We ran HSE06-D3(BJ)//r2SCAN+rVV10 on the etch step (*Si)SiCl3 + HCl(g) → *SiH + SiCl4(g) (HCl breaking the last Si-Si back bond; once the site has reacted with 2 Cl2) on Si0.5Ge0.5(100)-2×1 capped with one Cl per dimer atom (surface unit cell of 1.22 nm²) (remark: not checked against measurements; includes the strain of a crowded layer; one random arrangement of the alloy) and found that its energy of adsorption before the reaction step (negative if bound) is -0.22 eV.
When the reaction O-Hf(NEtMe)3* + H2 → O-HfH(NEtMe)2* + HNEtMe (co-reactant's ligand exchange; following O-H* + Hf(NEtMe)4 → O-Hf(NEtMe)3* + HNEtMe; the grafted Hf is bonded to one O and one OH of the surface) on α-cristobalite SiO2(101) surface with a single-silanol density of 4.9 nm⁻² (surface cell area 1.63 nm²) is calculated with RPBE//r2SCAN+rVV10 (remark: not checked against measurements), the energy of adsorption before reaction, with negative values for bound states is 0.03 eV, the net reaction energy including product desorption, from separated reactants to separated products is 0.06 eV, the best-site reaction energy including product desorption, from separated reactants to separated products (best of the sites found) is 0.06 eV, the pre-desorption reaction energy, from separated reactants to adsorbed products is 0.09 eV and the E_des of the gaseous product is -0.03 eV.
We ran HSE06-D3(BJ)//r2SCAN+rVV10 on the reaction N2(g) → N2* (addition to dangling bonds; one N atom bonds to each site) at an atom of a step's edge and the lower terrace's nearest (bare C and bare Si) on H-covered 4H-SiC(0001) with bilayer steps, apart from the reacting sites (surface cell area 2.62 nm²) (remark: not checked against measurements; one of the step's bonds has already formed) and found that its energy of adsorption before reaction, with negative values for bound states is -0.53 eV.
We ran HSE06-D3(BJ)//r2SCAN+rVV10 with a ωB97M-V cluster correction on the etch step (*Ge)(*Si)(*SiF)SiF + HF(g) → (*Si)(*SiF)SiF2 + *GeH (HF breaking the Si-Ge back bond; Ge in place of one of the site's Si neighbours) on Si(100)-(2×1), with one F on each dimer atom (1.18 nm² cell) (remark: not checked against measurements) and found that its energy change on adsorption of the intact reactant (negative if bound) is -0.33 eV and its product energy relative to the separated reactants is -0.57 eV.
We ran rev-vdW-DF2//r2SCAN+rVV10 on the reaction N-H* + SiMe3(NMe2) → N-SiMe3* + HNMe2 (first ligand exchange) on β-phase Si3N4(10-10) with surface group densities of 4.5 nm⁻² (NH2) and 4.5 nm⁻² (NH) (surface cell area 1.32 nm²) (remark: not checked against measurements) and found that its energy of adsorption before reaction, with negative values for bound states is -0.65 eV, its net reaction energy including product desorption, from separated reactants to separated products is 0.01 eV, its best-site reaction energy including product desorption, from separated reactants to separated products (best of the sites found) is -0.12 eV, its pre-desorption reaction energy, from separated reactants to adsorbed products is -0.42 eV and its E_des of the gaseous product is 0.42 eV.
We ran HSE06-D3(BJ)//r2SCAN+rVV10 on the ligand transfer O* + NbCl5 → O-NbCl4* + Cl*, which hands Cl to a top Hf atom (originally bonded to 6 O) on bare m-HfO2(-111) surface (surface unit cell of 1.31 nm²) (remark: not checked against measurements) and found that its energy of adsorption before the reaction step (negative if bound) is -3.70 eV, its reaction energy relative to the separated reactants is -4.04 eV and its ΔE_rxn (separated reactants → product, most favourable site found) is -4.20 eV.
When the reaction SiCl2(g) → SiCl2* (addition to dangling bonds; the Si atom bridges the two sites) at the two atoms of one dimer (bare Ge and bare Ge) on 2×1-reconstructed clean Ge(001) (surface cell area 2.56 nm²) is calculated with rev-vdW-DF2//r2SCAN+rVV10 (remark: not checked against measurements; one of the step's bonds has already formed), the energy of adsorption before reaction, with negative values for bound states is -1.14 eV.
When the reaction HfCl4 → HfCl3* + Cl* (dissociative adsorption) on bare AlN(10-10) (0.93 nm² cell) is calculated with HSE06-D3(BJ)//r2SCAN+rVV10 (remark: not checked against measurements), the energy of adsorption before reaction, with negative values for bound states is -5.66 eV.
When the etch step CHF3(g) → CHF (on 1 O) + 2 F (each on 1 Ir) (CHF3 breaking its C-F bond) on clean IrO2(110) (surface unit cell of 1.20 nm²) is calculated with r2SCAN+rVV10 (remark: not checked against measurements), the energy of adsorption before the reaction step (negative if bound) is -0.98 eV and the reaction energy relative to the separated reactants is -2.69 eV.